Computed values

vitreous La2Hf2O7, reaction La-O + HCl → La-Cl + H-O of one molecule with one La-O bond, one 2.41 Å La–O bond picked for a low transition state and a low product, attacked La bonded to 6 O, leaving O bonded to 1 Hf and 2 La at 86° and 117° to the bond | PBE0-D3(BJ) on r²SCAN+rVV10 geometries (remark: a learned potential made the glass; the molecule falls apart with no barrier; the attacked bond doesn't fully break) | calculated gap of the cell at Γ (in the product): 6.21 eV
amorphous Al3O3N, reaction Al-N + HCl → Al-Cl + H-N of one molecule with one Al-N bond, at one 1.84 Å bond picked as typical, with the attacked Al bonded to 1 O and 3 N, and the leaving N to 4 Al at angles of 102°, 107° and 118° to the bond | PBE0-D3(BJ) on r²SCAN+rVV10 geometries (remark: a learned potential made the glass) | calculated gap of the cell at Γ (before the molecule comes): 5.35 eV
vitreous La2Si2O7, reaction La-O + HBr → La-Br + H-O of one molecule with one La-O bond, attack on the La of one LaO9 unit, at a 2.64 Å bond selected for a low-lying product, leaving O shared by 3 La at 95° and 138° to that bond | PBE0-D3(BJ) on r²SCAN+rVV10 geometries (remark: a learned potential made the glass) | calculated gap of the cell at Γ (before the molecule comes): 6.68 eV
amorphous Ta3N5, reaction Ta-N + H2S → Ta-SH + H-N of one molecule with one Ta-N bond, at one 1.94 Å bond picked for a low product, with the attacked Ta bonded to 5 N, and the leaving N to 3 Ta at angles of 100° and 102° to the bond | r²SCAN+rVV10 (remark: a learned potential made the glass) | calculated gap of the cell at Γ (before the molecule comes): 1.72 eV
amorphous carbon-doped silicon oxide (SiCOH) with a methyl/Si molar ratio of unity (represented by Si22C22O33H66), reaction Si-O + CH3OH → Si-OCH3 + H-O of one molecule with one Si-O bond, single site chosen for a low-energy transition state: bond length 1.64 Å, Si under attack with 3 O and 1 C neighbors, departing O with 2 Si neighbors and a bond angle of 127° | PBE0-D3(BJ) on r²SCAN+rVV10 geometries (remark: the glass is a bond-switching model) | calculated gap of the cell at Γ (before the molecule comes): 7.60 eV | calculated gap of the cell at Γ (with the molecule beside it, before it reacts): 7.45 eV | calculated gap of the cell at Γ (at the transition state): 7.37 eV | calculated gap of the cell at Γ (in the product): 7.60 eV
amorphous HfSiO4, reaction Si-O + HCl → Si-Cl + H-O of one molecule with one Si-O bond, at one 1.65 Å bond picked as typical, with the attacked Si bonded to 4 O, and the leaving O to 1 Si and 2 Hf at angles of 95° and 127° to the bond | PBE0-D3(BJ) on r²SCAN+rVV10 geometries (remark: a learned potential made the glass) | calculated gap of the cell at Γ (before the molecule comes): 6.71 eV
vitreous SrTiO3, reaction Sr-O + HF → Sr-F + H-O of one molecule with one Sr-O bond, at one typical 2.65 Å bond of the attacked SrO7 unit, leaving-group O attached to 1 Ti and 3 Sr, its other bonds at 101°, 116° and 125° to this one | r²SCAN+rVV10 (remark: a learned potential made the glass; the molecule falls apart with no barrier) | calculated gap of the cell at Γ (in the product): 3.29 eV
amorphous Zr2Al2O7, reaction Al-O + H2 → Al-H + H-O of one molecule with one Al-O bond, at one 1.73 Å bond picked as typical, with the attacked Al bonded to 4 O, and the leaving O to 2 Al and 1 Zr at angles of 117° and 130° to the bond | r²SCAN+rVV10 (remark: a learned potential made the glass) | calculated gap of the cell at Γ (before the molecule comes): 4.17 eV | calculated gap of the cell at Γ (with the molecule beside it, before it reacts): 4.10 eV
non-crystalline SiCN hydrogenated to 21 at.% H (cell formula Si46N32C26H28), reaction Si-N + HCl → Si-Cl + H-N of one molecule with one Si-N bond, single representative site, bond length 1.73 Å, nearest neighbors 1 H, 2 N and 1 C for the attacked Si and 3 Si for the leaving N, Si–N–Si angles of 123° and 126° with the breaking bond | PBE0-D3(BJ) on r²SCAN+rVV10 geometries (remark: the glass is a bond-switching model; this glass's gap and easiest reactions may be those of defects; the molecule splits at another bond first; the attacked bond doesn't fully break) | calculated gap of the cell at Γ (in the product): 2.90 eV
amorphous Si44O66 (SiOₓ, x = 1.5), reaction Si-O + HCl → Si-Cl + H-O of one molecule with one Si-O bond, one selected typical bond of 1.63 Å, first shell of 3 O and 1 Si around the attacked Si and 2 Si around the departing O, whose bond angle is 146° | PBE0-D3(BJ) on r²SCAN+rVV10 geometries (remark: the glass is a bond-switching model; the attacked bond doesn't fully break) | calculated gap of the cell at Γ (at the transition state): 4.40 eV | calculated gap of the cell at Γ (in the product): 4.52 eV
amorphous TeO2, reaction Te-O + HF → Te-F + H-O of one molecule with one Te-O bond, at one 2.13 Å bond picked as typical, with the attacked Te bonded to 4 O, and the leaving O to 2 Te at an angle of 132° to the bond | PBE0-D3(BJ) on r²SCAN+rVV10 geometries (remark: a learned potential made the glass; the molecule splits at another bond first; the attacked bond doesn't fully break) | calculated gap of the cell at Γ (in the product): 4.59 eV
a-C:H network whose H atomic fraction is 36% (represented by C96H54), reaction C-C + HBr → C-Br + H-C of one molecule with one C-C bond, at one 1.58 Å bond picked for a low transition state, with the attacked C bonded to 1 H and 2 C, and the leaving C to 4 C at angles of 91°, 113° and 133° to the bond | PBE0-D3(BJ) on r²SCAN+rVV10 geometries (remark: the glass is a bond-switching model; the highest of 2 saddles) | calculated gap of the cell at Γ (at the transition state): 3.25 eV
amorphous Si4O5N2, reaction Si-N + HBr → Si-Br + H-N of one molecule with one Si-N bond, at one 1.75 Å bond picked for a low product, with the attacked Si bonded to 2 O and 2 N, and the leaving N to 3 Si at angles of 88° and 137° to the bond | PBE0-D3(BJ) on r²SCAN+rVV10 geometries (remark: a learned potential made the glass) | calculated gap of the cell at Γ (before the molecule comes): 6.73 eV | calculated gap of the cell at Γ (with the molecule beside it, before it reacts): 6.69 eV | calculated gap of the cell at Γ (at the transition state): 5.49 eV | calculated gap of the cell at Γ (in the product): 6.76 eV
amorphous SiO2 with one OH group to six Si (modelled as Si36O75H6), reaction Si-O + H2S → Si-SH + H-O of one molecule with one Si-O bond, at one 1.63 Å bond picked for a low transition state, with the attacked Si bonded to 4 O, and the leaving O to 2 Si at an angle of 136° to the bond | PBE0-D3(BJ) on r²SCAN+rVV10 geometries (remark: the glass is a bond-switching model) | calculated gap of the cell at Γ (before the molecule comes): 8.26 eV | calculated gap of the cell at Γ (with the molecule beside it, before it reacts): 6.58 eV | calculated gap of the cell at Γ (at the transition state): 7.44 eV | calculated gap of the cell at Γ (in the product): 6.45 eV
silicon oxycarbide (amorphous, 9 at% C, 0 at% H, model formula Si42C10O64), reaction Si-C + H2S → Si-SH + H-C of one molecule with one Si-C bond, attack at Si bearing 2 O and 2 C, at one 2.05 Å bond selected for a low-energy TS, leaving C attached to 4 Si with its other bonds at 100°, 101° and 113° to this one | PBE0-D3(BJ) on r²SCAN+rVV10 geometries (remark: the glass is a bond-switching model) | calculated gap of the cell at Γ (before the molecule comes): 6.71 eV | calculated gap of the cell at Γ (with the molecule beside it, before it reacts): 5.54 eV | calculated gap of the cell at Γ (at the transition state): 4.73 eV | calculated gap of the cell at Γ (in the product): 5.80 eV
vitreous Hf2Si2O5N2, reaction Si-O + HBr → Si-Br + H-O of one molecule with one Si-O bond, single site chosen for a low-energy transition state: bond length 1.61 Å, Si under attack with 3 O and 1 N neighbors, departing O with 2 Si neighbors and a bond angle of 176° | PBE0-D3(BJ) on r²SCAN+rVV10 geometries (remark: a learned potential made the glass) | calculated gap of the cell at Γ (before the molecule comes): 4.96 eV | calculated gap of the cell at Γ (with the molecule beside it, before it reacts): 4.98 eV